Cr1 O11 P4 (space group P2₁/c)
functional: r²SCAN+U
formation energy from the elements: -2.29 eV/atom

calcium metatantalate (space group P4₂/mnm)
functional: r2SCAN
formation energy from the elements: -3.22 eV/atom